Simulation summary

## CsPbClF2 [Cm]
r2SCAN, of the electrons alone, at long wavelengths results
birefringence δ: 0.185
optical refractive index: 1.729